Simulation summary

| crystal | symmetry | case | theory | result |
|---|---|---|---|---|
| HfZrSi2As2 | P4mm, No. 99 | - | r2SCAN meta-GGA | energy of formation -0.79 eV/atom |
| PtTiGa | P63/mmc, No. 194 | - | rev-vdW-DF2 | calculated band gap 0.00 eV |
| CdZn4S2Te3 | R3m, No. 160 | under biaxial strain of +1.6% in the (10-10) plane | HSE06 hybrid DFT | volume 26.9 Å³/atom |
| SrMgBr2 | R-3m, No. 166 | - | HSE06 hybrid DFT | energy of formation -1.44 eV/atom |